Calculated properties

According to RPBE + dilute-defect thermodynamics, a V_Lu center in lutetium monosilicide (LuSi) (Cmcm, orthorhombic) (remark: not checked against measurements) has an effective defect formation energy in the stoichiometric compound at low temperature of 1.85 eV. At the r2SCAN + a Boltzmann-Landauer line model level, a polycrystalline hcp Ru interconnect line with a 1 nm nonconducting liner (aspect ratio 2, 295 K, diffuse walls, grain length = line width) (remark: not checked against measurements; some of the line model's inputs missed their lab checks; the comparison may favor copper; the functionals differ widely on the bulk resistivity; the grain boundaries' resistance may not be converged) shows a ratio of its resistance to that of a Cu line with a 1 nm liner at 10 nm trench width of 2.05, a ratio of its resistance to that of a Cu line with a 1 nm liner at 20 nm trench width of 2.35 and a ratio of its resistance to that of a Cu line with a 1 nm liner at 50 nm trench width of 2.89. At the r2SCAN+rVV10 level, the reaction O-H* + Hf(OiPr)4 → O-Hf(OiPr)3* + iPrOH (first ligand exchange) on hydroxylated m-HfO2(-111) with 2.3 terminal and 2.3 bridging OH groups per nm² (surface cell area 1.31 nm²) shows a Bader charge of the reacting H atom at the transition state of 0.64 e and a Bader charge of the reacting Hf atom at the transition state of 2.71 e. According to ωB97M-V/C-PCM//B3LYP-D4 with no outer waters, the aqueous equilibrium [Fe(H2O)6]³⁺ + NO2⁻ ⇌ [Fe(NO2)(H2O)5]²⁺ + H2O (ligand, in any protonation state: nitrite) (remark: the same calculation in ωB97M-V/SMD missed its lab check) has a log10 K_assoc at T = 25 °C of 14.6.